Computed values

Crystal; Space group; Case; Method; Remark; ΔE_B(B 1s) relative to the perfect crystal [eV]; Final-state relaxation contribution to the B 1s BE shift from the perfect-lattice value [eV]
h-BN; P6_3/mmc; Al–O complex (Al_B–O_N), at the measured lattice, charge -1, atom: B with 2 N at 1.42 to 1.44 Å and 1 O at 1.43 Å, 1.4 Å from the defect; r2SCAN ΔSCF; "such values missed their lab check, which had only other elements; less sure, as charge may have moved towards the hole"; 0.48; -0.11